First-principles data

| crystal | space group | case | functional | remark | result |
|---|---|---|---|---|---|
| Nb2N | P-31m | Ta diffusion via vacancies, on Nb's site, paired with a vacancy of Nb, rich limits set by the pure elements or spontaneous vacancies, ignoring other compounds | RPBE on r2SCAN geometries | the same calculation in r2SCAN missed its lab check; diffusion in real samples may be far faster | Q with thermal equilibrium vacancies (Nb-rich limit) 5.93 eV; Q with thermal equilibrium vacancies (N-rich limit) 4.71 eV |
| amorphous indium gallium zinc oxide with an atomic ratio of In:Ga:Zn = 1:3:2 | - | Ga atom (bonded to 4 O; 3.35 Å from the defect) at interstitial H (charge -1; as H on metal; nearest metals Ga at 1.6 Å, Zn at 2.3 Å, Zn at 2.4 Å, Ga at 2.7 Å and Zn at 3.1 Å) | LAK on r2SCAN geometries | such values missed their lab check; a learned potential made the glass; usually not the lowest form at this charge | NQCC C_Q for Ga-71 -8.5 MHz |
| zinc blende GaSb | - | Ti_Ga, net spin 1 μB at charge 0 and 2 μB at charge -1 | HSE06 | such values missed their lab check | free-to-bound emission linewidth at 0 K (electron capture in charge state 0) 0.07 eV; luminescence band width at 0 K for capture of a hole by the defect with charge -1 0.07 eV |
| molybdenite (MoS2) | P6_3/mmc | C_S-Se_S pair, 2H polytype, at the measured lattice, charge 0, C3v symmetry, local vibrational mode: the 2nd highest of 3 | HSE06 | - | harmonic vibrational wavenumber 591 cm^-1 |
| alpha-quartz SiO2 | - | Ge_Si-V_O pair, net spin 1 μB at charge -1 and 0 μB at charge -2 | HISS | the same atoms are lower as another defect; such barriers missed their lab check, and real ones can be far lower | E_b,n (classical, CC diagram, q = -1 before capture) 0.11 eV; Marcus electron-capture barrier, q = -1 0.10 eV |
| manganese diffusion along the Σ=5 (001) twist boundary of face-centred cubic Cu | - | - | RPBE | the same calculation in r2SCAN missed its lab check | migration barrier of the Mn_Cu–V_Cu complex in the [310] direction 0.31 eV |
| amorphous Ga-Zn oxide (Ga:Zn = 1:1) | - | Zn atom (bonded to 4 O; 2.78 Å from the defect) at interstitial H (charge -1; as a hydroxyl; nearest metals Zn at 2.6 Å, Ga at 2.6 Å, Zn at 2.7 Å, Zn at 2.8 Å and Ga at 2.9 Å) | HSE06 on r2SCAN geometries | such values missed their lab check; a learned potential made the glass; metals trap two of the electrons; the sign means little, as η is near 1 | C_Q (e²qQ/h) of ⁶⁷Zn 28.9 MHz |
| amorphous ternary oxide containing indium and zinc in a mole ratio of 1 to 3 | - | Zn atom (bonded to 5 O; 2.90 Å from the defect) at an O vacancy (charge +2; the missing O was bonded to 4 Zn; nearest metals Zn at 1.9 Å, Zn at 2.1 Å, Zn at 2.4 Å, Zn at 2.9 Å and Zn at 2.9 Å) | r2SCAN | such values missed their lab check; a learned potential made the glass | C_Q (e²qQ/h) of ⁶⁷Zn 12.4 MHz; electric-field-gradient (EFG) asymmetry η 0.20 |
| clean (110)-oriented InP surface | - | O atom (in OH; bonded to H, and to In of the surface) of the adsorbed product of the step H2O → OH* + H* (H2O dissociates at a bond to H), coverage 0.68 per nm² | r2SCAN ΔSCF on r2SCAN+rVV10 geometries | not checked against measurements; the product may have lower forms | oxygen 1s core-electron binding energy shift (ΔCEBE) from O bonded to 2 H in gaseous H2O -5.29 eV; O 1s initial-state shift vs. O bound to 2 H in H2O(g) -1.31 eV; screening term in ΔE_B(O 1s) relative to O bound to 2 H in H2O(g) -3.98 eV |
| Al(CH3)2Cl adsorbed on Al-terminated γ-TiAl(110) precovered with 4.4 N(CH3)2 per nm² | - | 1.37 nm² cell | rev-vdW-DF2 | this method missed its lab check on clean surfaces | adsorption energy (negative values indicate binding) -0.50 eV |
| rhombohedral YOF | R-3m | Re on Y's site | r2SCAN with HSE06 band edges | such peaks were too low in GaN | photoluminescence peak energy for radiative recombination of a valence-band hole with the defect in charge state +1 2.03 eV |
| hydroxylated monoclinic HfO2(-111) surface (2.3 terminal OH/nm², 2.3 bridging OH/nm²) | - | N atom (in C6H19N3OTa; bonded to 2 C and Ta, and to Hf of the surface) of the adsorbed product of the step O-Ta(NMe2)4* + H2O → O-Ta(NMe2)3(OH)* + HNMe2 (earlier: Ta(NMe2)5 binds at O-H and loses NMe2 as HNMe2), coverage 0.76 per nm² | r2SCAN on r2SCAN+rVV10 geometries | the product may have lower forms | initial-state Bader charge of N (no core hole) -1.31 e; q_Bader(N) with the core hole (hole charge included) -1.22 e; number of electrons gained by the adsorbate on core-hole formation from Bader analysis, which overestimates the charge transfer 0.22 |
| interstitial N2 molecule in amorphous In-Ga-Zn oxide (In:Ga:Zn = 1:1:2) | - | - | HSE06 (relaxed in HSE06) | a learned potential made the glass; not checked against measurements; a lower hop is often missed; one hop doesn't show how mobile it is | std. dev. among sites neighboring voids of the lowest single-hop E_a for N2 migration (charge 0) 0.63 eV |
| reaction of HF with SiF-O in water that breaks its Si-O bond at a corner of the prism Si6O9, on the edge between the two triangles, with H at the other corners (cluster model of SiO2) | - | 3 further explicit waters, etchant at 1 mol/L, associative path | ωB97M-V/SMD//B3LYP-D4 | this method missed its lab check; in ωB97M-V/SMD it lies below a neighboring minimum, so is no barrier from that side | ΔG‡ for H transfer via TS3 measured from the separated reactants at 25 °C 42.9 kJ mol⁻¹ |
| 2×1-reconstructed clean Ge(001) | - | reaction GeH3Cl(g) → GeH3* + Cl* (dissociative adsorption; the two halves go to facing atoms of two dimer rows) at whichever two nearby dimer atoms give the lowest path (bare Ge and bare Ge), 2.56 nm² cell | r2SCAN+rVV10 | this method missed its lab check on barriers; no saddle was found; the barrier from the intact adsorbed state is unknown | activation energy relative to the initial point of the path 0.00 eV |
| yttrium-doped AlN, hexagonal BN-like polymorph with planarity enforced, 8.33% cation-site doping | - | clamped to the wurtzite phase's (0001) plane at -1% biaxial strain, one quasi-random Al44Y4N48 cell | HSE06 on r2SCAN+rVV10 geometries | not checked against measurements | total energy relative to the wurtzite-structure film 476.9 meV per formula unit |
| diamond cubic Si | Fd-3m | Au_Si-Sb_Si pair, in its lowest form at each charge | HSE06 | - | minimum eigenvalue of the elastic dipole tensor P(q = -1), electron chemical potential at the VBM (positive for a defect that expands the host) 4.0 eV; intermediate principal double-force moment of the defect (elastic dipole, positive = expansive), charge -1, Fermi level at the top of the valence band 10.9 eV; highest elastic dipole principal value for the defect with charge -1, Fermi level at the top of the valence band (expansion positive) 12.5 eV |
| amorphous ternary oxide containing gallium and zinc in a mole ratio of 5 to 1 | - | Ga atom (with a share of the trapped electrons; neighbours O at 1.85, 1.89 and 2.01 Å; nearest metal Ga at 2.41 Å; 2.44 Å from the defect) at interstitial H (charge -1; as a hydroxyl; nearest metals Ga at 2.4 Å, Ga at 2.5 Å, Ga at 2.6 Å, Ga at 3.1 Å and Ga at 3.2 Å) | HSE06 on r2SCAN geometries | such values missed their lab check; a learned potential made the glass; metals trap two of the electrons; includes a lasting rearrangement of the glass | NQCC C_Q for Ga-71 -33.6 MHz; electric-field-gradient (EFG) asymmetry η 0.79 |
| Pt interstitial in a-Ru70Ta30 | - | relaxed from the largest voids, mean over sites | r2SCAN | not checked against measurements; a learned potential made the glass | E_sol vs. bulk Pt -0.50 eV; solution energy at the saddle point of the lowest-barrier hop, relative to bulk Pt 1.42 eV |
| decomposition of surface-bound RuCl4 to surface-bound RuCl3 and Cl on Ru(0001) with 4.9 coadsorbed C2H5 per nm² | - | 1.02 nm² cell | harmonic transition-state theory on rev-vdW-DF2 | this method missed its lab check on clean surfaces' barriers; the layer rearranges into a higher form than its reference, and a lower one may exist; the layer has a lower arrangement that the search missed; the barrier may be too high, as the path starts above the reactants' lowest state; the search may have missed a lower arrangement of the layer; may be too fast, as any rise to the separated fragments isn't counted | log10(k_f/s⁻¹) at 200 °C 2.7; log10(k_f/s⁻¹) at 300 °C 4.4; log10(k_f/s⁻¹) at 400 °C 5.7 |
| amorphous ternary oxide containing indium and zinc in a mole ratio of 1 to 5 | - | Zn atom (neighbours O at 1.86, 1.87 and 1.92 Å; nearest metal Zn at 2.75 Å; 2.21 Å from the defect) at an O vacancy (charge +2; the missing O was bonded to 4 Zn; nearest metals Zn at 2.2 Å, Zn at 2.2 Å, Zn at 2.3 Å, Zn at 2.6 Å and In at 2.9 Å) | LAK on r2SCAN geometries | such values missed their lab check; a learned potential made the glass | C_Q (e²qQ/h) of ⁶⁷Zn 53.5 MHz; electric-field-gradient (EFG) asymmetry η 0.36 |
| freestanding (100)-oriented cubic fluorite CeO2 (Fm-3m) film 6 cation layers thick | - | at -2% biaxial strain, bare | one-shot HSE06 on r2SCAN+rVV10 orbitals and geometries | not checked against measurements | surface energy per unit area (mean of both faces, relative to the equally strained crystal) 1.51 J/m2; energy relative to the bulk cubic (fluorite, Fm-3m) phase without strain 463.6 meV per cation; energy of the equally strained crystal that it was cut from relative to the bulk cubic (fluorite, Fm-3m) phase without strain 18.4 meV per cation |
| Mo_Si at the (211) twin boundary in C11b WSi2 | - | one solute atom per 0.85 nm² | PBEsol | not checked against measurements | solute-induced change in the work of separation per solute atom in the Rice-Wang model, lowest-energy site on either fracture surface (negative = embrittling) 0.15 eV |
| reaction Rh(MeCp)(chd)* → Rh(chd)* + (MeCp)* on Rh(111) precovered with 7.6 O per nm² | - | 1.57 nm² cell, chd: 1,3-cyclohexadiene | RPBE//rev-vdW-DF2 | the layer has a lower arrangement that the search missed; the search may have missed a lower arrangement of the layer; the clean surface's value is doubtful; it binds differently on the clean surface | change in apparent activation energy relative to the clean surface, both measured from the gas phase 0.96 eV |
| oxygen vacancy (V_O) in the vicinity of the HfSiO4/Si(001) interface | - | 2.9 Å into the amorphous HfSiO4 from interface 2, the lower (001) face of Si against HfSiO4, at a site bonded to 3 Hf | HSE06 | one site in one model; includes a wider rearrangement of the stack; the carrier is trapped on other atoms nearby; not converged with the cell's size; a lower structure may be missing; this method missed its lab check | effective correlation energy U_eff at charge state +1 -1.25 eV |
| HfB2 | P6/mmm | F_i, under 1 bar of F2, if no compound forms | r2SCAN+rVV10 on rescaled r2SCAN geometries | not checked against measurements | log10 of the fluorine solubility (atoms per host atom) at 100 °C -46.1; log10 of the fluorine solubility (atoms per host atom) at 400 °C -27.7; log10 of the fluorine solubility (atoms per host atom) at 800 °C -19.2 |
| hydroxylated monoclinic ZrO2(001), with 7.5 bridging OH per nm² | - | etch step HF(g) → F (on 1 Zr) + H (on 1 O) (HF splitting its H-F bond, starting over Zr and O), 1.07 nm² cell | HSE06-D3(BJ)//r2SCAN+rVV10 | not checked against measurements | reactant adsorption energy (negative if bound) -0.67 eV; energy of reaction (infinitely separated reactants to product) -1.45 eV |
| Si3H8* dissociation into SiH3SiH2SiH2* and H* on the Si-terminated (112) surface of tetragonal MoSi2 with 6.5 preadsorbed Br atoms per nm² | - | 1.24 nm² cell | optB88-vdW//rev-vdW-DF2 | the same calculation in rev-vdW-DF2 missed its lab check on clean surfaces' barriers; the surface itself rearranges; the layer rearranges into a higher form than its reference, and a lower one may exist; the layer has a lower arrangement that the search missed | reverse activation barrier from the separately adsorbed products 1.10 eV |
| amorphous HfO2 on amorphous SiO2 | - | Hf atom (bonded to 2 H at 1.88 to 1.92 Å and 5 O at 2.01 to 2.33 Å; bonded to the added H; 1.4 Å into the amorphous HfO2 from the interface) at an O vacancy with added 2 H (charge -2; 1.1 Å into the amorphous HfO2 from the interface) in a stack | PBEsol ΔSCF on HSE06 geometries | atoms' shifts narrowly missed their lab check; one small model of the interface; the frozen core made Hf's shifts 21% too large in test molecules | Hf 4f BE shift vs. the same atom without the defect -1.35 eV; Hf 4f chemical shift due to initial-state effects, relative to the same atom in the defect-free system -0.91 eV; final-state relaxation contribution to the Hf 4f BE shift vs. the same atom with no defect -0.44 eV |
| fluorinated w-ZnO(10-10) (11.9 F/nm²) | - | ligand transfer F* + TiBr4 → Br* + TiFBr3, which hands Br to a top Zn atom (originally bonded to 4 F and 1 O), 1.34 nm² cell | HSE06-D3(BJ)//r2SCAN+rVV10 | not checked against measurements; the surface is metastable, as it has a lower form | overall reaction energy, separated reactants to separated products -0.94 eV; reaction energy from the separated reactants to the adsorbed products, before desorption -1.74 eV; E_des(product) 0.79 eV |
| amorphous indium gallium zinc oxide with an atomic ratio of In:Ga:Zn = 1:3:6 | - | Zn atom (bonded to 4 O; 3.65 Å from the defect) at interstitial H (charge -1; as H on metal; nearest metals Zn at 1.7 Å, Zn at 1.8 Å, Zn at 1.9 Å, Zn at 2.4 Å and Ga at 3.1 Å) | r2SCAN | not checked against measurements; a learned potential made the glass; usually not the lowest form at this charge; includes a lasting rearrangement of the glass; without the cell's charged background, about 0.2 eV higher per unit of positive charge; with the core hole its sign may differ | initial-state Zn 1s core-level binding energy shift relative to the Zn average in the defect-free film 0.14 eV; change in the atom's initial-state Zn 1s binding energy on introducing the defect 0.00 eV |
| amorphous In-Ga oxide (In:Ga = 1:5) | - | O atom (bonded to 1 In and 2 Ga; 3.62 Å from the defect) at interstitial H (charge -1; as H on metal; nearest metals In at 1.8 Å, In at 2.0 Å, Ga at 2.8 Å, Ga at 2.8 Å and In at 3.2 Å) | LAK on r2SCAN geometries | such values missed their lab check; a learned potential made the glass; usually not the lowest form at this charge; includes a lasting rearrangement of the glass | ¹⁷O quadrupole coupling constant (C_Q) 4.90 MHz |